Simulation summary

crystal, space group, system, theory, remark, result
HZO (HfZrO4), "P2_1, no. 4", "Be dopant on a Zr site (Be_Zr), ordered alloy", HSE, -, "distance from the Be atom to its nearest neighbour, O (charge +3) 1.64 Å; displacement of the Be atom from the lattice site (charge +3) 0.88 Å; distance from the Be atom to its nearest neighbour, O (charge +2) 1.66 Å; displacement of the Be atom from the lattice site (charge +2) 0.65 Å; distance from the Be atom to its nearest neighbour, O (charge -2) 1.54 Å; displacement of the Be atom from the lattice site (charge -2) 1.06 Å"
tetragonal perovskite barium titanate, -, Be dopant on a Ba site (Be_Ba), DD-RSH-CAM, the perfect host is probably unstable at 0 K; this charge state isn't settled, "distance from the Be atom to its nearest neighbour, O (charge +2) 1.52 Å; displacement of the Be atom from the lattice site (charge +2) 1.50 Å; distance from the Be atom to its nearest neighbour, O (charge 0) 1.70 Å; displacement of the Be atom from the lattice site (charge 0) 1.61 Å"